Simulation summary

r2SCAN gives Na2BiCrSe4 (P2/m) a formation enthalpy of -0.92 eV/atom.